First-principles data

Formula & Symmetry & Case & Theory & Remark & Result \\
\hline
PdTi$_{2}$Si$_{2}$ & P4/mbm, No. 127 & neutral Pd monovacancy, supercell size: 30 atoms, reference: pure elements & SCAN & doubtful: it includes the strain energy of another functional's geometry & E$_{form}$ 3.38 eV \\
Pd$_{2}$Se$_{3}$ & Cmcm, No. 63 & - & GW (G0W0 from r2SCAN) & - & computed minimum vertical band gap 0.751 eV \\
TiZrGeSi$_{3}$ & C222$_{1}$, No. 20 & neutral antisite Zr on the Si sublattice (14-fold site), cell size N$_{atoms}$ = 36 & HSE06 hybrid DFT & - & electronic density of states near the Fermi level (within about 0.4 eV) 0.324 states/eV per atom \\
Rb3KThSe4 & P1 & - & DFT (PBEsol) & - & ΔH$_{f}$ -1.34 eV/atom \\
PbCdBaSrTe$_{4}$ & P$\bar{1}$, No. 2 & - & r2SCAN meta-GGA & doubtful: the cell and its end members may not have kept one structure & energy of mixing ΔE$_{mix}$ (reference states: SrBa$_{2}$PbTe$_{4}$ and SrCd$_{2}$PbTe$_{4}$, both in space group P2/m) 55.27 meV/atom \\
Co$_{2}$SrGeP & I4mm, No. 107 & neutral Co self-interstitial, supercell size: 25 atoms, reference: pure elements & DFT (PBEsol) & - & E$_{form}$ 1.39 eV \\
GaIn$_{3}$S$_{6}$ & P1, No. 1 & - & DFT (PBEsol) & - & E$_{onset}$ (α = 10 μm⁻¹) 2.774 eV; power reflection coefficient at 589 nm 24.04 %; refractive index at 589 nm 2.911; extinction coefficient at 589 nm 0.179; refractive index at 193 nm 2.187; extinction coefficient at 193 nm 1.995 \\
m-NbLaO$_{4}$ & - & Cd incorporated on the La sublattice, 1 in every 4 substituted & r2SCAN meta-GGA & - & cell spin magnetic moment 1 μB; highest spin magnetic moment among all atomic sites 0.122 μB \\
Ru4FeGa5 & P4/mmm & - & DFT (PBEsol) & - & bulk modulus B 201 GPa \\
Al$_{2}$NP & Pmc2$_{1}$, No. 26 & (110) slab, 15.1 Å thin film & HISS & - & E$_{vac}$ − E$_{VBM}$ 5.96 eV \\
LaAs$_{2}$ & P2$_{1}$/c, No. 14 & (010) slab, 13.7 Å thin film & N12-SX & doubtful & E$_{vac}$ − E$_{F}$ 3.05 eV \\
PtNiLa$_{2}$O$_{6}$ & C2/m, No. 12 & neutral antisite Pt on the La sublattice, cell size N$_{atoms}$ = 30 & HSEsol & not the ground state; doubtful: the moment doesn't fit the electron count, so bands are partly filled on this k-mesh & computed largest energy gap near the Fermi level 1.321 eV; computed ε(lowest unoccupied) − ε(highest occupied) 0.000 eV; cell spin magnetic moment 6 μB; highest spin magnetic moment among all atomic sites 1.717 μB \\
Zn$_{3}$Pt & Pm$\bar{3}$m, No. 221 & neutral Zn monovacancy, Zn-rich case, periodic cell with 32 atoms & r2SCAN+D3(BJ) & - & E$_{form}$ 0.96 eV \\
Ga$_{2}$Zn$_{3}$Si$_{3}$N$_{8}$ & Cmm2, No. 35 & - & r2SCAN meta-GGA & - & cell parameter a 6.189 Å; lattice parameter b 6.210 Å; unit-cell edge length c 8.925 Å \\
Pd$_{3}$La$_{2}$Ca & P4/mmm, No. 123 & - & DFT (PBEsol) & - & electronic density of states near the Fermi level (within about 0.4 eV) 0.644 states/eV per atom \\
SnAlS$_{2}$ & I4/mcm, No. 140 & - & HSE06 hybrid DFT & - & electronic density of states near the Fermi level (within about 0.2 eV) 0.258 states/eV per atom \\